{"formula": "Mg cluster with 4 atoms on Co(0001)", "case": "lowest total energy among the structures sampled, no cluster-surface reaction", "xc": "RPBE", "remark": "the same calculation in r2SCAN+rVV10 missed its lab check; a larger cell may hold a lower, longer shape; the program warned about an electronic state", "energy to remove one atom from the cluster as an isolated adatom [eV]": 0.04}
{"formula": "a 4-atom Mn cluster on a free monolayer of MoS2, with one top S in 16 missing", "case": "lowest form found, unreacted with the surface", "xc": "PBEsol", "remark": "the same calculation in r2SCAN+rVV10 missed its lab check; each separated part has a vacancy of its own; rests on an intact structure that is metastable against reacting with the surface", "energy to remove one atom from the cluster as an isolated adatom [eV]": -0.41}